Cu3VZr2 (P4/mmm, no. 123)
functional: optPBE-vdW
density of states within about 0.2 eV of the Fermi energy: 1.098 states/eV per atom

PtSe2Te2Zr (P-3m1, no. 164)
functional: vdW-DF-cx
density of states within about 0.2 eV of the Fermi energy: 0.234 states/eV per atom

CrPt9Ag2 (P4/mmm), spins alternating (100) planes
functional: PBEsol
atomic volume: 15.0 Å^3/atom

RhCo3C (Pm-3m)
functional: SCAN+rVV10
magnetic moment per atom: 1.28 μ_B/atom

A15 Mo3Pt, +1% biaxial strain in the (001) plane
functional: MS1
density of states within about 0.2 eV of the Fermi energy: 1.034 states/eV per atom
E_strained − E_unstrained: 5.204 meV atom⁻¹
mean biaxial stress (tension positive): 5.581 GPa

Al3FeHf3Pt2 (P-62m, no. 189)
functional: PBEsol
K_0: 168 GPa

PSiTl (R3m, no. 160)
functional: SCAN
atomic volume: 24.3 Å^3/atom

ScInAl2N4 (P3m1), -2% uniaxial strain along [0001]
functional: PBEsol
low-frequency dielectric constant: 11.0

Co3NPt (P-4m2, no. 115)
functional: optB88-vdW
remark: not the ground state
magnetic moment per atom: 0.00 μ_B/atom

C5NbSi3Ta (P3m1, no. 156)
functional: SevenNet-l3i5 (machine-learned potential)
lowest optical phonon frequency at Γ (imaginary shown as negative): 61.08 cm-1

CsNpCuS3 (Cmcm), +3% uniaxial strain along [010]
functional: r2SCAN
largest atomic spin magnetic moment: 3.169 Bohr magnetons

Cd2O4Si (I4/mmm, no. 139)
functional: r2SCAN
atomic volume: 10.5 Å^3/atom

BaCu2Sn2Y (P-3m1, no. 164)
functional: PBEsol
heat of formation: -0.57 eV atom⁻¹

Si (P4_2/mnm, no. 136)
functional: LC-ωPBE
calculated smallest direct gap: 6.541 eV
optical transition energy (median): 9.166 eV
experiment: Si (phase not stated): smallest direct gap 3.4 eV (4.2 K, at the Γ point)

Al4Co3Cu (P4/mmm, no. 123), +2.4% uniaxial strain along [100], other dimensions held
functional: r2SCAN
mean NN distance: 2.477 Å
smallest first-neighbour distance of copper: 2.572 Å
longest Cu bond length in the first coordination shell: 2.996 Å

Cs2NaScCl6 double perovskite (Fm-3m), on the lattice of Cs2NaTbCl6
functional: r2SCAN
remark: doubtful
electron effective mass: 3.67 m_e

Se4Te3 (C2/m, no. 12), at 3 GPa
functional: LDA
remark: doubtful: it relaxed to a cell whose proportions differ from the given one's by over 8%
density of states within about 0.2 eV of the Fermi energy: 0.444 states/eV per atom

Cd3SSnTe3 (P3m1, no. 156), +0.8% biaxial strain in the (11-20) plane
functional: r2SCAN
E_strained − E_unstrained: 0.513 meV atom⁻¹
mean biaxial stress (tension positive): 0.368 GPa

AlCu2Ta (P6_3/mmc, no. 194)
functional: EAM (force field)
remark: without LO-TO splitting
highest optical phonon frequency at Γ: 303 cm-1

C3InLuN6 (R3, no. 146)
functional: DD-RSH-CAM
strong optical absorption onset E_onset at 10 μm⁻¹: 5.822 eV
reflectance (589 nm): 9.375 %
index of refraction at 589 nm: 1.883
extinction coefficient κ (λ = 589 nm): 0.000
index of refraction at 193 nm: 2.416
extinction coefficient κ (λ = 193 nm): 0.544

Al2CdO4 (Imma, no. 74), +1.5% biaxial strain in the (001) plane
functional: r2SCAN
reciprocal of the direction-averaged inverse hole effective mass: 1.111 m_e
E_strained − E_unstrained: 3.947 meV atom⁻¹
mean biaxial stress (tension positive): 3.895 GPa

Fe2Co (P-3m1), +2.4% biaxial strain in the (0001) plane, other dimensions held
functional: MACE-MPA-0 (machine-learned potential)
E_strained − E_unstrained: 20.24 meV atom⁻¹
mean biaxial stress (tension positive): 10.91 GPa

Cs6RbKHg4P4 (Cm), on the lattice of Cs6RbKAu4P4
functional: HSE06
calculated band gap: 0.00 eV

Al6As3GaP4 (R3m, no. 160), +1.6% biaxial strain in the (0001) plane
functional: SCAN+rVV10
calculated band gap: 1.44 eV

IrU (P2_1/c, no. 14), +4.5% uniaxial strain along [010], other dimensions held
functional: CHGNet 0.3.0 (machine-learned potential)
E_strained − E_unstrained: 12.93 meV atom⁻¹
applied uniaxial stress (σ > 0 for tension): 4.163 GPa

Ba2BiLaO6 (R-3, no. 148)
functional: TM
atomic volume: 17.1 Å^3/atom

Cl2F12KRb (R-3, no. 148), +1% biaxial strain in the (11-20) plane
functional: r2SCAN
atomic volume: 14.6 Å^3/atom

Ge2NbSc2Ti (P-4m2, no. 115)
functional: r2SCAN
a-axis length: 3.913 Å
unit cell dimension c: 7.352 Å
crystal density: 5.546 g/cm^3
mean NN distance: 2.783 Å
smallest first-neighbour distance of scandium: 2.830 Å
longest Sc bond length in the first coordination shell: 2.864 Å

CdHg2Te4Zn (R3m, no. 160)
functional: r2SCAN
calculated band gap: 0.00 eV

AgAlCd2Se4 (Cm, no. 8)
functional: MN12-SX
calculated band gap: 1.23 eV

BFeSi (C2/m, no. 12)
functional: AM05
density of states within about 0.2 eV of the Fermi energy: 0.376 states/eV per atom
spin polarization near the Fermi level: -52.99 %
largest atomic spin magnetic moment: 0.535 Bohr magnetons

GaPdSc (P-6m2, no. 187)
functional: HSE06
remark: doubtful: it includes the strain energy of another functional's geometry
heat of formation: -0.94 eV atom⁻¹